* amorphous In-Ga-Zn oxide (In:Ga:Zn = 3:1:2), Zn atom (bonded to 4 O; 3.83 Å from the defect) at an O vacancy holding two H (charge 0; as two H on metals; the missing O was bonded to 1 In, 1 Ga and 2 Zn; nearest metals Zn at 1.9 Å, Ga at 1.9 Å, Zn at 2.2 Å, In at 2.8 Å and Ga at 3.4 Å): HSE06 on r²SCAN geometries (remark: such values missed their lab check; a learned potential made the glass) ⁶⁷Zn quadrupole coupling C_Q (eQV_zz/h) 26.3 MHz
* low-density non-crystalline InGaZnO4 (mass density 4.75 g/cm³), Zn atom (bonded to 4 O; to 5 O without the defect; 2.51 Å from the defect) at an O vacancy holding one H (charge +1; as H on metal; the missing O was bonded to 1 In, 2 Ga and 1 Zn; nearest metals Ga at 1.9 Å, Ga at 2.2 Å, In at 2.3 Å, Zn at 2.5 Å and Ga at 3.0 Å): LAK on r²SCAN geometries (remark: such values missed their lab check; a learned potential made the glass) ⁶⁷Zn quadrupole coupling C_Q (eQV_zz/h) -22.0 MHz